Simulation summary

SevenNet-0 (machine-learned potential) predicts that MgCu2SnSe4 (space group I-4) (+4.5% shear strain between [110] and [001]) has an energy difference ΔE with respect to the unstrained lattice of 2.995 meV/atom and a tangential stress of 0.872 GPa.
r2SCAN gives AlBNP (space group Pmc2₁, no. 26) (+3% (001) biaxial strain) an energy difference ΔE with respect to the unstrained lattice of 20.68 meV/atom and an average in-plane stress (σ_xx + σ_yy)/2 (tensile > 0) of 8.984 GPa.
PBEsol predicts that Cd₂HgSe₃ (space group Cc, no. 9) (-0.75% (001) biaxial strain) has an energy difference ΔE with respect to the unstrained lattice of 0.791 meV/atom and an average in-plane stress (σ_xx + σ_yy)/2 (tensile > 0) of -0.613 GPa.
LDA gives SnGeSi (space group C2/m, no. 12) (-0.8% (100) biaxial strain) an energy difference ΔE with respect to the unstrained lattice of 1.509 meV/atom and an average in-plane stress (σ_xx + σ_yy)/2 (tensile > 0) of -1.246 GPa.
r²SCAN+SOC gives Si₄C₃Ge (space group Pmm2, no. 25) (+2% (001) biaxial strain) (remark: doubtful) an energy difference ΔE with respect to the unstrained lattice of 8.951 meV/atom.
r2SCAN predicts that KPtO6I (space group P312) (+0.75% biaxial strain in the (11-20) plane) has an energy difference ΔE with respect to the unstrained lattice of 0.541 meV/atom and an average in-plane stress (σ_xx + σ_yy)/2 (tensile > 0) of 0.746 GPa.
MACE-MPA-0 (machine-learned potential) gives infinite-layer SrCuO₂ (+2.4% uniaxial strain parallel to [110]) an energy difference ΔE with respect to the unstrained lattice of 5.790 meV/atom and a uniaxial normal stress (compression negative) of 5.651 GPa.
optB88-vdW predicts that CsLiGeF6 (space group P312) (+3% biaxial strain in the (0001) plane, other dimensions held) has an energy difference ΔE with respect to the unstrained lattice of 6.348 meV/atom and an average in-plane stress (σ_xx + σ_yy)/2 (tensile > 0) of 1.855 GPa.
PBEsol gives HfSn₂PtS₈ (space group C2/m, no. 12) (-1.5% (100) biaxial strain) an energy difference ΔE with respect to the unstrained lattice of 2.228 meV/atom and an average in-plane stress (σ_xx + σ_yy)/2 (tensile > 0) of -1.112 GPa.
PBEsol gives CdHg₄Se₃Te₂ (space group Imm2, no. 44) (-0.8% (001) biaxial strain) an energy difference ΔE with respect to the unstrained lattice of 0.501 meV/atom and an average in-plane stress (σ_xx + σ_yy)/2 (tensile > 0) of -0.327 GPa.
MACE-MPA-0+D3(BJ) (machine-learned potential) gives w-boron nitride (space group P6₃mc, no. 186) (under +2.25% shear between [11̄00] and [112̄0]) an energy difference ΔE with respect to the unstrained lattice of 3.181 meV/atom and a tangential stress of 7.842 GPa.
r²SCAN+rVV10 predicts that ordered In₀.₅Ga₀.₅As (space group Cm, no. 8) (+1.5% (001) biaxial strain) has an energy difference ΔE with respect to the unstrained lattice of 3.960 meV/atom and an average in-plane stress (σ_xx + σ_yy)/2 (tensile > 0) of 1.643 GPa.
PBEsol gives ordered Sn₀.₂₅Si₀.₇₅ (space group P3̄m1, no. 164) (+4.5% [0001] uniaxial strain, lateral dimensions fixed) an energy difference ΔE with respect to the unstrained lattice of 22.65 meV/atom and a uniaxial normal stress (compression negative) of 6.650 GPa.
PET-OMAD-S (machine-learned potential) predicts that MgPb₃Sn₂Se₆ (space group P3m1, no. 156) (under +5.4% shear between [112̄0] and [11̄00]) has an energy difference ΔE with respect to the unstrained lattice of 5.805 meV/atom and a tangential stress of 1.284 GPa.
rVV10 gives PdSeO₃ (palladium selenite) (space group P2₁/m, no. 11) (-2.4% (001) biaxial strain, out-of-plane dimension fixed) (remark: doubtful: it relaxed to a cell whose proportions differ from the given one's by over 8%) an energy difference ΔE with respect to the unstrained lattice of 4.455 meV/atom and an average in-plane stress (σ_xx + σ_yy)/2 (tensile > 0) of -2.083 GPa.
PET-OMat-S (machine-learned potential) gives wurtzite InSb (space group P63mc) (+3.6% shear strain between [1-100] and [0001]) an energy difference ΔE with respect to the unstrained lattice of 2.424 meV/atom and a tangential stress of 0.580 GPa.
BEEF-vdW gives WMo₂Cr (space group F4̄3m, no. 216) (-2.25% (001) biaxial strain) an energy difference ΔE with respect to the unstrained lattice of 26.66 meV/atom and an average in-plane stress (σ_xx + σ_yy)/2 (tensile > 0) of -12.48 GPa.
r2SCAN predicts that InAlPSb (space group R3m, no. 160) (+1.2% uniaxial strain parallel to [11̄00]) has an energy difference ΔE with respect to the unstrained lattice of 0.965 meV/atom and a uniaxial normal stress (compression negative) of 0.944 GPa.
MACE-MPA-0 (machine-learned potential) predicts that CsPbTlCl₆ (space group P312, no. 149) (+2% (112̄0) biaxial strain) has an energy difference ΔE with respect to the unstrained lattice of 1.552 meV/atom and an average in-plane stress (σ_xx + σ_yy)/2 (tensile > 0) of 0.295 GPa.
EAM (force field) gives ZrNi₆Al (space group P4/mmm, no. 123) (+1.5% (110) biaxial strain) an energy difference ΔE with respect to the unstrained lattice of 3.684 meV/atom and an average in-plane stress (σ_xx + σ_yy)/2 (tensile > 0) of 3.059 GPa.
r2SCAN gives kesterite Ag₂ZnSiS₄ (+1.6% uniaxial strain parallel to [110]) an energy difference ΔE with respect to the unstrained lattice of 0.993 meV/atom and a uniaxial normal stress (compression negative) of 0.954 GPa.
PET-OMat-S (machine-learned potential) gives RbTlCuAuI4 (space group C2) (-1% uniaxial strain along [100]) an energy difference ΔE with respect to the unstrained lattice of 0.154 meV/atom and a uniaxial normal stress (compression negative) of -0.116 GPa.
PET-OMAD-S (machine-learned potential) gives CrB-type vanadium monoboride (+2.4% (100) biaxial strain) an energy difference ΔE with respect to the unstrained lattice of 18.10 meV/atom and an average in-plane stress (σ_xx + σ_yy)/2 (tensile > 0) of 13.09 GPa.
PET-OMat-S (machine-learned potential) gives delafossite copper(I) aluminate (space group R3̄m, no. 166) (+2% [0001] uniaxial strain, lateral dimensions fixed) an energy difference ΔE with respect to the unstrained lattice of 6.461 meV/atom and a uniaxial normal stress (compression negative) of 9.862 GPa.